{"formula": "near-interface Mg_Ga plus H in an a-SiO2/a-InGaZnO4 stack", "case": "2.7 Å into the a-InGaZnO4 from interface 1", "xc": "r2SCAN", "remark": "one site in one model; not checked against measurements", "Eb (positive if bound) vs. interstitial H 6.0 Å into amorphous InGaZnO4, EF at the valence band maximum of amorphous InGaZnO4 [eV]": -0.08, "energy to release H to an interstitial site 6.0 Å into amorphous InGaZnO4, Fermi level at mid-gap of amorphous InGaZnO4 [eV]": 0.51, "H binding energy relative to interstitial H 6.0 Å into a-InGaZnO4, positive if bound, EF at the CBM of a-InGaZnO4 [eV]": 0.51}